{"formula": "gas-phase dissociative ionization e⁻ + SbH2Me → SbHMe⁺ + H + 2 e⁻", "xc": "r2SCAN-D4//ωB97X-D3(BJ)", "remark": "not checked against measurements", "Eth (thermochemical, 0 K) [eV]": 10.90}
{"formula": "gas-phase electron-impact dissociative ionization IrBr + e⁻ → Ir⁺ + Br + 2e⁻", "xc": "B2GP-PLYP-D3(BJ)//ωB97X-D3(BJ)", "remark": "not checked against measurements; includes a large, rough spin-orbit shift; a ground state's spin is unsure", "Eth (thermochemical, 0 K) [eV]": 11.83}
{"formula": "gas-phase DEA reaction CoCl2(C2H4) + e⁻ → CoCl(C2H4) + Cl⁻", "xc": "B2GP-PLYP-D3(BJ)//ωB97X-D3(BJ)", "remark": "not checked against measurements; spin-contaminated", "Eth (thermochemical, 0 K) [eV]": -0.51}
{"formula": "gas-phase ion-pair formation e⁻ + ZnH(iPr) → Zn(iPr)⁺ + H⁻ + e⁻", "xc": "ωB97M-V//ωB97X-D3(BJ)", "remark": "not checked against measurements", "Eth (thermochemical, 0 K) [eV]": 9.27}
{"formula": "gas-phase dissociative electron attachment e⁻ + Me2CO → CH3C(O)CH2⁻ + H", "case": "parent molecule: acetone", "xc": "ωB97M-V//ωB97X-D3(BJ)", "remark": "not checked against measurements", "Eth (thermochemical, 0 K) [eV]": 2.40}
{"formula": "fragmentation of a free SbF molecule into Sb⁺ + F⁻ by inelastic electron scattering", "xc": "B2GP-PLYP-D3(BJ)//ωB97X-D3(BJ)", "remark": "not checked against measurements; an atom's spin-orbit lowering may be too small", "Eth (thermochemical, 0 K) [eV]": 9.37}
{"formula": "ionizing electron–TiCl3(NH3) collision producing TiCl3 + NH3⁺ + 2e in the gas phase", "xc": "r2SCAN-D4//ωB97X-D3(BJ)", "remark": "not checked against measurements", "Eth (thermochemical, 0 K) [eV]": 11.10}
{"formula": "gas-phase dissociative ionization e⁻ + OMCTS → C7H21O4Si4⁺ (SMILES C[Si]1O[Si](C)(C)O[Si](C)(C)O[Si](C)(C)O1) + CH3 + 2 e⁻", "case": "parent molecule: octamethylcyclotetrasiloxane", "xc": "PBE0-D3(BJ)//ωB97X-D3(BJ)", "remark": "not checked against measurements", "Eth (thermochemical, 0 K) [eV]": 9.53}